Simulation summary

Crystal & Case & Method & Remark & Oxygen-17 quadrupolar coupling C_Q [MHz] \\
\hline
amorphous InGaZnO$_4$ cooled from the melt at 270 K/ps & O atom (bonded to 2 In, 1 Ga and 1 Zn; 3.82 Å from the defect) at interstitial H (charge -1; as a hydroxyl; nearest metals Ga at 2.5 Å, Ga at 2.6 Å, Zn at 2.6 Å, In at 2.7 Å and Ga at 2.8 Å) & HSE06 on r2SCAN geometries & such values missed their lab check; a learned potential made the glass; it may ionize in a larger cell; metals trap two of the electrons, and in HSE06 such forms are almost never as stable as charge +1; includes a lasting rearrangement of the glass & -2.57 \\